[rev-vdW-DF2] the reaction SiH4* → SiH3* + H* on Si-terminated Mo3Si(110) precovered with 8.9 Si per nm², 1.35 nm² cell (remark: this method missed its lab check on clean surfaces' barriers): intrinsic activation energy of the surface step, from the adsorbed reactant = 0.51 eV, reverse barrier referenced to the products adsorbed separately = 1.37 eV, energy of the activated complex relative to the reactant in the gas phase = 0.23 eV